DFT results

Crystal	Symmetry	Case	Theory	Remark	Result
4H-silicon carbide	P63mc, No. 186	phosphorus-oxygen pair (P_C–O_i), 4H polytype, charge 0, spin 1/2, on the quasi-cubic site of C, about C1 symmetry, nucleus: P with 1 O at 1.56 Å and 3 Si at 2.11 to 2.14 Å, part of the defect, 2.91 Å from the atom with the most spin	PBEsol on HSE06 geometries	this charge is never the stable one; probably depends on the cell's size; sensitive to the k-mesh	N↑ − N↓ in the atom's Voronoi cell 0.057 electrons
HfZrO4	Pc	Si on Hf's site next to Si on Hf's site, polar orthorhombic phase, Hf and Zr in alternate (001) planes, charge -1, spin 1/2, about C1 symmetry, nucleus: Zr with 8 O at 2.15 to 2.62 Å, with the most spin	DD-PBE0 on HSE06 geometries	this charge is never the stable one	N↑ − N↓ in the atom's Voronoi cell 0.609 electrons
cassiterite (tin dioxide)	-	platinum incorporated on the tin sublattice, charge +1, spin 1/2, about D2h symmetry, nucleus: Sn with 6 O at 2.05 to 2.16 Å, 3.73 Å from the atom with the most spin, mean of 4 alike	PBEsol on HSE06 geometries	-	N↑ − N↓ in the atom's Voronoi cell -0.001 electrons
hexagonal La2O3	P-3m1	Ti on La's site, charge 0, spin 1/2, about Cs symmetry, nucleus: La with 7 O at 2.37 to 2.79 Å, 3.95 Å from the atom with the most spin, mean of 2 alike	DD-PBE0 on HSE06 geometries	-	N↑ − N↓ in the atom's Voronoi cell 0.002 electrons
diamond cubic Si	Fd-3m	Pt on Si's site next to S on Si's site, charge -1, spin 1/2, about Cs symmetry, nucleus: Si with 3 Si at 2.34 to 2.52 Å, 1 S at 2.66 Å and 1 Pt at 2.79 Å, 2.79 Å from the atom with the most spin	DD-PBE0 on HSE06 geometries	this charge is never the stable one	N↑ − N↓ in the atom's Voronoi cell 0.008 electrons
wurtzite aluminum nitride	P63mc, No. 186	scandium-zirconium pair (Sc_Al–Zr_Al), charge -1, spin 1, about Cs symmetry, nucleus: Al with 4 N at 1.83 to 1.90 Å, 3.24 Å from the atom with the most spin, mean of 2 alike	DFT-HSE06	-	N↑ − N↓ in the atom's Voronoi cell 0.011 electrons; l = 0 projected spin population in the atom's PAW sphere 0.003 electrons; p-orbital spin population in the atom's PAW sphere 0.003 electrons; d-orbital spin population in the atom's PAW sphere 0.001 electrons
monoclinic zirconia	-	chromium incorporated on the zirconium sublattice, charge 0, spin 1, about C1 symmetry, nucleus: Zr with 7 O at 2.06 to 2.28 Å, 3.27 Å from the atom with the most spin	r²SCAN on HSE06 geometries	-	N↑ − N↓ in the atom's Voronoi cell 0.006 electrons
zincblende gallium arsenide	F-43m, No. 216	oxygen-silicon pair (O_As–Si_Ga), charge +1, spin 1/2, about C1 symmetry, nucleus: Si with 1 O at 1.62 Å and 3 As at 2.38 to 2.48 Å, part of the defect, 3.96 Å from the atom with the most spin	DFT-HSE06	this charge is never the stable one	N↑ − N↓ in the atom's Voronoi cell 0.011 electrons; p-orbital spin population in the atom's PAW sphere 0.004 electrons
diamond-cubic Ge	Fd-3m	Ru on Ge's site, at the measured lattice, charge -1, spin 1/2, about C3v symmetry, nucleus: Ge with 4 Ge at 2.44 to 2.45 Å, 7.94 Å from the atom with the most spin, mean of 3 alike	DD-PBE0 on HSE06 geometries	sensitive to the k-mesh	N↑ − N↓ in the atom's Voronoi cell 0.011 electrons
cubic carbon	Fd-3m, No. 227	substitutional niobium atom, charge -1, spin 1, about Td symmetry, nucleus: C with 3 C at 1.49 Å and 1 Nb at 1.90 Å, 1.9 Å from the atom with the most spin, mean of 4 alike	r²SCAN on HSE06 geometries	-	N↑ − N↓ in the atom's Voronoi cell 0.050 electrons
zircon (ZrSiO4)	-	nitrogen-phosphorus pair (N_O–P_Si), charge +1, spin 1/2, about Cs symmetry, nucleus: P with 3 O at 1.54 Å and 1 N at 1.63 Å, part of the defect, 1.63 Å from the atom with the most spin	PBEsol on HSE06 geometries	-	N↑ − N↓ in the atom's Voronoi cell 0.012 electrons
monoclinic HfO2	P21/c	W on Hf's site next to Y on Hf's site, charge -1, spin 1, about C1 symmetry, nucleus: Hf with 7 O at 2.05 to 2.25 Å, 3.41 Å from the atom with the most spin	DFT-HSE06	-	N↑ − N↓ in the atom's Voronoi cell 0.004 electrons; d-orbital spin population in the atom's PAW sphere 0.003 electrons